Computed values

* amorphous indium gallium oxide with an atomic In:Ga ratio of 2:1, O atom (bonded to 2 In and 1 Ga; 3.98 Å from the defect) at an O vacancy holding one H (charge +1; as H on metal; the missing O was bonded to 4 In; nearest metals In at 2.2 Å, In at 2.2 Å, In at 2.4 Å, In at 2.6 Å and In at 3.6 Å): r²SCAN (remark: not checked against measurements; a learned potential made the glass; without the cell's charged background, about 0.2 eV higher per unit of positive charge; with the core hole its sign may differ) O 1s XPS binding energy shift (initial-state approximation) referenced to the mean of all O sites in the defect-free film -0.51 eV, defect-induced initial-state shift in the O 1s binding energy of the same atom 0.07 eV
* c-elemental silicon, selenium–oxygen complex (Se_{Si}–O_{i}), charge +1, spin 1/2, about Cs symmetry, nucleus: Si with 3 Si at 2.33 to 2.35 Å and 1 Se at 2.59 Å, with the most spin, mean of 2 alike: PBEsol on HSE06 geometries (remark: probably depends on the cell's size; the isotropic part lacks core polarization) isotropic HFCC of ²⁹Si -35.0 MHz, ²⁹Si anisotropic HFCC A_aniso (A∥ = A_iso + 2A_aniso) -13.8 MHz
* antiparallel bilayer of Bi2SeTe2 sliding from AbCaB CbAcB to AbCaB AcBaC stacking, sites labeled bottom to top, uppercase for anions and lowercase for cations: r2SCAN+rVV10 (remark: this method missed its lab check) domain wall (DW) width (shear type, Frenkel-Kontorova estimate) 3.86 nm
* amorphous gallium zinc oxide with an atomic Ga:Zn ratio of 1:1, Zn atom (with a share of the trapped electrons; neighbours O at 1.95, 1.98 and 2.03 Å; nearest metal Zn at 2.48 Å; 2.08 Å from the defect) at an O vacancy (charge 0; the missing O was bonded to 1 Ga and 3 Zn; nearest metals Zn at 1.4 Å, Zn at 1.8 Å, Zn at 2.1 Å, Ga at 2.2 Å and Ga at 3.5 Å): HSE06 ΔSCF on r2SCAN geometries (remark: not checked against measurements; a learned potential made the glass) ΔE_B(Zn 2p) with respect to the pristine-film Zn average -0.12 eV
* a-HfO2/a-SiO2 stack, O atom (bonded to 4 Hf at 2.06 to 2.65 Å; 2.5 Å from the defect's centre; 5.2 Å into the amorphous HfO2 from the interface) at interstitial H (charge +1; 4.0 Å into the amorphous HfO2 from the interface) in a stack: r2SCAN ΔSCF on HSE06 geometries (remark: atoms' shifts narrowly missed their lab check; one small model of the interface; includes a wider rearrangement of the stack) ΔE_B(O 1s) referenced to the average line position inside the a-HfO2 layer without the defect -0.24 eV
* freestanding HfO2 membrane with (010) faces and 6 cation layers, derived from the polar oIII polymorph (Pca2_1), c as the polar axis, biaxial strain of +1.5%, no adsorbates: r2SCAN+rVV10 (remark: not checked against measurements; it may have no barrier to the lower form; only metastable) E − E_min (E_min: lowest energy found for this film) 47 meV per cation
* reactant adduct in the vapor-phase ligand-exchange step ZrH3Cl + SiH4 → ZrH4 + SiH3Cl, S = 0: PW6B95-D3(BJ)//ωB97X-D3(BJ) (remark: not checked against measurements) H_rel (298 K, separated reactants as zero) -43.1 kJ mol⁻¹
* amorphous silicon nitride with excess silicon and 13 at.% incorporated H (SiN:H, simulated as Si52N56H16), one H2 molecule, lowest-energy site in one cell, centered 2.73 Å from the nearest atom of the pristine glass, shortest H–H contact 2.65 Å: PBE0-D3(BJ) on r2SCAN+rVV10 geometries (remark: not checked against measurements; the glass is a bond-switching model) solution energy E_sol (gas-phase reference, negative = bound) -0.19 eV
* Al7BN8 (Cm), substitutional barium on the boron site (Ba_{B}), alloy with ordered site occupancies: DD-RSH-CAM (remark: not converged with the cell's size; this method missed its lab check on levels) full width at half maximum of the emission band at 300 K for electron capture at charge 0 0.66 eV
* hexagonal lanthanum(III) oxide, yttrium–vacancy complex (Y_{La}–V_{O}), charge -1, spin 1/2, on the O site with 6 La at a mean 2.73 Å, about C1 symmetry, nucleus: Y with 6 O at 2.22 to 3.05 Å, part of the defect, 5.19 Å from the atom with the most spin: DD-PBE0 on HSE06 geometries (remark: this charge is never the stable one; the defect's images may have set the spin's place; the isotropic part lacks core polarization) isotropic hyperfine constant a of yttrium-89 -1.89 MHz, axial component b of the ⁸⁹Y hyperfine tensor (where A∥ = a + 2b) -1.02 MHz
* 1T-HfS2 (P-3m1), interstitial N, with the pure elements as reservoirs: r2SCAN+rVV10 with HSE06 band edges (remark: a lower state may be missing; not checked against measurements) ΔH_f (E_F = E_VBM + E_g/2) 1.22 eV, equilibrium charge state for a mid-gap Fermi level -1 e
* In-Ga-Zn oxide (amorphous, 1:1:4 metal atomic ratio), Zn atom (bonded to 4 O and 1 H; to 4 O without the defect; 1.70 Å from the defect) at an O vacancy with one H 4.2 Å away (charge -1; as H on metal; the missing O was bonded to 4 Zn; the metals nearest to the vacant site are Zn at 1.5 Å, Zn at 1.7 Å, In at 2.1 Å, Zn at 2.7 Å and Zn at 3.3 Å): HSE06 on r2SCAN geometries (remark: such values missed their lab check; a learned potential made the glass; it may ionize in a larger cell; metals trap two of the electrons, and in HSE06 such forms are almost never as stable as charge +1) QCC C_Q for Zn-67 8.6 MHz